First-principles data

With r²SCAN+rVV10, we obtain for wurtzite-phase bulk Al0.75Y0.25N (ordered alloy with zigzag chains of the rarer cation, stress-free) (remark: not checked against measurements) a spontaneous polarization normal to (0001) (counted from the layered hexagonal structure) of 114.9 μC/cm².